DFT results

Compound	Case	Method	Remark	κ$_{lat}$(200 K) [W m⁻¹ K⁻¹]	κ$_{lat}$(400 K) [W m⁻¹ K⁻¹]	κ$_{lat}$(600 K) [W m⁻¹ K⁻¹]
4H-SiC	$\mathrm{Ge_{Si}}$, 4H polytype, hexagonal (h) Si site, neutral, 1e20 defects/cm³, averaged over directions	PBEsol (partly with r2SCAN force constants) + T-matrix and Boltzmann transport	the same calculation in r2SCAN missed its lab check	367	153	102